Calculated properties

1. Pt2Te3 [R-3c]: r²SCAN+D3(BJ)+SOC mean density of states in a window of roughly ±0.4 eV centred on EF 0.485 states/eV per atom
2. Al4Te5S [Cm]: PET-OMat-S (machine-learned potential) bulk modulus B 20 GPa
3. MnSbTe [P3m1], two-dimensional (2D) nanosheet, 2-layer-thick film: HISS calculated band gap 0.00 eV
4. Y2RuNi3Ga4 [P-4m2], Zn replacing Ga (Zn_Ga) (site 2 of 3), 1/16 substitution: r2SCAN lattice constant a 4.132 Å, c lattice constant 9.599 Å, average distance from the impurity site to the 4 nearest atoms 2.406 Å, lattice volume change on a per-atom basis -0.024 %